Calculated properties

r2SCAN run on Na3Tl2Br5 [C2/m], (100) surface, 12.6 Å film finished: ionisation energy = 6.32 eV
r2SCAN run on RuRhTe4 [P21/c], (001) surface, 12.8 Å film finished: calculated VBM–CBM gap = 0.00 eV
HSE06 run on BaAg3Sn [I4mm], Cu substituting for Ag (5-fold site), 1 in 15 (remark: doubtful: it includes the strain energy of another functional's geometry) finished: substitution energy E_sub = 0.24 eV
r2SCAN run on CaBi2F8(100) surface [No. 139], 8.4 Å thick film finished: EA = 3.63 eV
SG4 run on Ca2Pt4ZnSn3 [No. 115], neutral native Zn interstitial (Zn(i)), 30-atom supercell, referenced to the pure elements (remark: doubtful: it includes the strain energy of another functional's geometry) finished: ΔEf = 0.90 eV
HSEsol run on La4Te2SeS [No. 10] finished: N(E) within ~0.4 eV of EF = 0.359 states/eV per atom
PBEsol run on Na3LaCl6 [No. 148] finished: elastic stiffness coefficient c13 = 16.87 GPa, elastic stiffness coefficient c33 = 37.77 GPa, elastic stiffness coefficient c44 = 10.74 GPa, isotropic Poisson ratio (VRH) = 0.316, isotropic aggregate VP = 3.526 km/s, vt (polycrystal) = 1.830 km/s
SOGGA run on BeAg2SnTe4 [No. 121] (remark: doubtful: it includes the strain energy of another functional's geometry) finished: formation energy per atom = -0.07 eV/atom
rVV10 run on Cr2Te2BrI [Pmm2], sheet, 1 layer finished: net spin moment = 1.01 μB/atom
PBEsol run on Hf4RhCu [No. 123], neutral Hf vacancy (V(Hf)) (next to 4 Cu and 9 Hf), simulation box of 24 atoms finished: N(E) within ~0.4 eV of EF = 0.881 states/eV per atom
PBEsol run on V4Co5 [I4/mmm] finished: N(E) within ~0.2 eV of EF = 1.134 states/eV per atom
r2SCAN+rVV10 run on KMnCl3 [No. 2], neutral Mn vacancy (V(Mn)), 30-atom supercell, referenced to the pure elements (remark: doubtful: it includes the strain energy of another functional's geometry) finished: ΔEf = 4.48 eV
PBEsol run on AgCrTiS4 [No. 3], neutral S vacancy (V(S)) (next to 2 Ag, 1 Cr and 2 Ti), simulation box of 28 atoms finished: net spin magnetic moment per cell = 12 μ_B, maximum local spin moment = 2.639 μ_B
HSE06 run on Rb3CoH6 [No. 225] finished: calculated VBM–CBM gap = 4.44 eV
MACE-MPA-0 (machine-learned potential) run on WPtNi2(100) surface [No. 119], 7.3 Å thick film finished: surface energy per unit area = 2.54 J m-2
HSE06 run on Sc2NO(001) surface [No. 15], 8.9 Å thick film (remark: doubtful: it includes the strain energy of another functional's geometry) finished: surface energy per unit area = 1.31 J m-2